Within HSE06 hybrid DFT, PrRh2Si2 (I4/mmm) is found to have a magnetization M of 0.43 μB/atom.
A (010)-oriented film of Co5Pt6Cu (film thickness ca. 11 Å, Miller indices {110} in the underlying tetragonal lattice, Ni substitution at the outermost Co positions) was studied in HISS (remark: doubtful: the cells may be in different spin or electronic states, so their differences needn't come from the stated change), where its magnetization M equals 0.86 μB/atom.
Within HISS, the (100) surface of FePd2Ni6 (C2/m) (10.2 Å film) (remark: doubtful: the run may have ended in a false, metastable or unconverged electronic or spin state) is found to have a magnetization M of 1.01 μB/atom.
Within HSE12, alpha-NdB3O6 is found to have a magnetization M of 0.30 μB/atom.
A (110) film of K2CuO2 (about 11 Å thick (on the ordered crystal's own axes)) was studied in DFT-LDA (remark: doubtful: the run may have ended in a false, metastable or unconverged electronic or spin state), where its magnetization M equals 0.00 μB/atom.
A (100)-oriented film of Zr2Co2Sn (approximately 11 Å thick, indexed in the ordered unit cell, with Fe on the outermost Co sites) was studied in DFT (PBEsol), where its magnetization M equals 0.19 μB/atom.
A (100) slab of orthorhombic Ni3Cu (Imm2) (7.4 Å thin film) was studied in r2SCAN meta-GGA, where its magnetization M equals 0.48 μB/atom.
A (100) slab of tetragonal V4W5 (I4/mmm) (9.2 Å thin film) was studied in HSE06 hybrid DFT, where its magnetization M equals 0.54 μB/atom.
Within BLYP, Y2CoZn (P4/mmm) is found to have a magnetization M of 0.11 μB/atom.
Within DFT (PBEsol), a (010) slab of orthorhombic Y2FeNiGe4 (Amm2) (10.2 Å thin film) (remark: doubtful) is found to have a magnetization M of 0.10 μB/atom.
tetragonal PuIn (P4/mmm) was studied in r2SCAN+SOC, where its magnetization M equals 2.77 μB/atom.
A (001) slab of triclinic Mg2CuAs2O8 (P-1) (6.2 Å thin film) was studied in PBEsol+SOC, where its magnetization M equals 0.08 μB/atom.
A (001) film of RbTiSe2 (about 8 Å thick (on the ordered crystal's own axes)) was studied in HISS, where its magnetization M equals 0.25 μB/atom.
Within DFT (PBEsol), a (001)-oriented film of Ir2RhAl8 (approximately 11 Å thick, indexed in the ordered unit cell, with Ti on the outermost Al sites) is found to have a magnetization M of 0.11 μB/atom.
La3MnInS7 (P63) was studied in r2SCAN meta-GGA (remark: not the ground state), where its magnetization M equals 0.42 μB/atom.
Within DFT (PBEsol), a (100) slab of monoclinic Fe10Si (C2/m) (5.0 Å thin film) is found to have a magnetization M of 2.35 μB/atom.
Within DFT (PBEsol), the (100) surface of InCrO3 (Pnma) (8.0 Å film) (remark: not the ground state) is found to have a magnetization M of 0.59 μB/atom.
Within r2SCAN meta-GGA, a (11-20) slab of hexagonal HNiOCl (P63mc) (5.0 Å thin film) is found to have a magnetization M of 0.50 μB/atom.
tetragonal FePt4 (I4/m) was studied in DFT (PBEsol), where its magnetization M equals 0.76 μB/atom.
The (110) surface of CaV3O8 (C2/m) (14.0 Å film) was studied in r2SCAN+rVV10, where its magnetization M equals 0.08 μB/atom.
Within r2SCAN meta-GGA, tetragonal LuFe4Ge2 (P42/mnm) is found to have a magnetization M of 1.27 μB/atom.
Within HSE06 hybrid DFT, a (110) slab of orthorhombic CoPt3Cu2 (Pmm2) (6.5 Å thin film) is found to have a magnetization M of 0.55 μB/atom.
Within DFT (PBEsol), a (101)-oriented film of Co3Ni2Al5 (parent-cubic {510} orientation, with a thickness of about 11 Å) is found to have a magnetization M of 0.08 μB/atom.
The (001) surface of Mn5Fe2 (C2/c) (6.2 Å film) was studied in DFT (PBEsol) (remark: doubtful), where its magnetization M equals 0.32 μB/atom.
Within HSE06 hybrid DFT, orthorhombic Co3PdFe (Cmcm) is found to have a magnetization M of 1.84 μB/atom.
A (110) slab of β-Co2As2O7 (C2/m) (14.9 Å thin film) was studied in r2SCAN+rVV10, where its magnetization M equals 0.55 μB/atom.
A (001) slab of cubic YFeF6 (Fm-3m) (8.2 Å thin film) was studied in HSE06 hybrid DFT, where its magnetization M equals 0.62 μB/atom.
Within r2SCAN+rVV10, PtNi5 (P4/mmm) is found to have a magnetization M of 0.66 μB/atom.
A (110) slab of tetragonal Fe6PtPdNi2 (P4mm) (3.7 Å thin film) was studied in AM05, where its magnetization M equals 2.02 μB/atom.
A (010) slab of orthorhombic Mn2GeO4 (Pbam) (4.6 Å thin film) was studied in r2SCAN meta-GGA (remark: not the ground state), where its magnetization M equals 1.43 μB/atom.
A (110) slab of tetragonal Zr3Fe2Rh (P4/mmm) (9.0 Å thin film) was studied in DFT (PBEsol), where its magnetization M equals 0.00 μB/atom.
Within r2SCAN meta-GGA, orthorhombic HfCo6Ga5 (Cmmm) is found to have a magnetization M of 0.27 μB/atom.